When SnAlTa4 (space group I422) (with the lattice vectors of Ta4AlGe) is calculated with DFT-LDA, the N(E) within ~0.2 eV of EF is 0.650 states/eV per atom.

When NiCo4Rh3 (space group Pmm2) is calculated with r2SCAN meta-GGA, the N(E) within ~0.2 eV of EF is 0.835 states/eV per atom, the spin polarization near the Fermi level is -38.43 % and the largest atomic spin magnetic moment is 2.046 μ_B.